Simulation summary

RbCa₂RhH₈ (P3̄m1)
functional: r²SCAN
magnetization M: 0.0 μB/atom

IrTeI (C2/m)
functional: vdW-DF3-opt2
magnetization M: 0.0 μB/atom